| Formula | Space group | Case | Functional | Remark | Mass-weighted displacement ΔQ between the charge states (0/-1) [amu^½ Å] | Largest displacement of an atom between the charge states (0/-1) [Å] |
|---|---|---|---|---|---|---|
| beta-Si3N4 | P63/m | interstitial Fe, net spin 2 μB at charge 0 and 3 μB at charge -1, in a metastable form at charge -1 | HISS | - | 3.85 | 0.46 |
| monoclinic hafnia | P21/c, no. 14 | P on the O site (PO), at the O site with 3 Hf neighbors (average distance 2.08 Å), spin moment 1 μB in the 0 charge state and 0 μB in the -1 charge state | HSE | one charge is never the lowest (negative U) | 2.21 | 0.15 |